compound & system & functional & remark & result \\
\hline
interstitial C at the coincidence interface of C54 TiSi2(001) with two sheets of graphene & one solute atom per 0.59 nm², matched at 1:4 surface cells, rotated by 0.1°, graphene strained by -2.8% and -3.4%, with a the shortest axis and c the longest & r2SCAN+rVV10 & the same calculation in r2SCAN missed its lab check; an idealized interface, with no sites tried inside the graphene; may not be fully relaxed & Rice-Wang change in the work of separation per solute atom (negative if embrittling) (solute on the TiSi2 fracture surface) -0.28 eV; change in the work of separation per area (solute on the TiSi2 fracture surface) -0.08 J/m² \\
Pb-doped Al Σ5 (210)[001] symmetric tilt grain boundary (fcc) & one impurity atom per 0.89 nm² & RPBE & only its sign in r2SCAN was checked against measurements & Rice-Wang change in the work of separation per solute atom (negative if embrittling) (solute at its most stable site on either fracture surface) -1.08 eV \\
Si at the coincidence interface of Mo(110) with Si-terminated 3C-SiC(111) & A = 0.84 nm² per solute, coincidence lattice of 6:5 surface meshes, azimuthal rotation 19.5°, SiC strained by 2.3% and 0.2% & r2SCAN meta-GGA & this method missed its lab check; an idealized interface, with no sites tried inside the SiC & Rice-Wang change in the work of separation per solute atom (negative if embrittling) (solute on the Mo fracture surface) -1.09 eV; change in the work of separation per area (solute on the Mo fracture surface) -0.21 J/m² \\
Ta-for-Al substitution at the Σ5 (310)[001] symmetric tilt grain boundary in NiAl of CsCl type & one impurity atom per 0.78 nm² & RPBE & not checked against measurements & Rice-Wang change in the work of separation per solute atom (negative if embrittling) (solute at its most stable site on either fracture surface) 0.14 eV \\
O segregant at the N-terminated Mo(110)/WC-type TaN(0001) coincidence interface & A = 1.05 nm² per solute, coincidence lattice of 15:14 surface meshes, azimuthal rotation 0.4°, TaN strained by 1.4% and -0.7% & GGA-PBEsol & the same calculation in r2SCAN missed its lab check; an idealized interface, with no sites tried inside the TaN; the fracture surfaces are metastable & Rice-Wang change in the work of separation per solute atom (negative if embrittling) (solute on the Mo fracture surface) -2.39 eV \\
interfacial Cu in the Mo(110)/N-TiN(111) coincidence interface (N-terminated TiN) & A = 0.98 nm² per solute, coincidence lattice of 14:13 surface meshes, azimuthal rotation 0.8°, TiN strained by 0.2% and -2.7% & r2SCAN meta-GGA & this method missed its lab check; an idealized interface, with no sites tried inside the TiN; the fracture surfaces are metastable & Rice-Wang change in the work of separation per solute atom (negative if embrittling) (solute on the TiN fracture surface) -0.93 eV; change in the work of separation per area (solute on the TiN fracture surface) -0.15 J/m² \\
Zn at the Σ3 (112)[1-10] symmetric tilt grain boundary in bcc Mo & one solute atom per 0.73 nm² & GGA-PBEsol & only its sign in r2SCAN was checked against measurements & Rice-Wang change in the work of separation per solute atom (negative if embrittling) (solute at its most stable site on either fracture surface) -1.04 eV \\
O-doped Ru(0001)/bilayer graphene coincidence interface & one solute in every 0.82 nm², 13:16 surface cells coincident, 13.9° twist, graphene lattice strained by -1% and -1% & RPBE+D4 & the same calculation in r2SCAN missed its lab check; an idealized interface, with no sites tried inside the graphene & Rice-Wang change in the work of separation per solute atom (negative if embrittling) (solute on the Ru fracture surface) -1.17 eV \\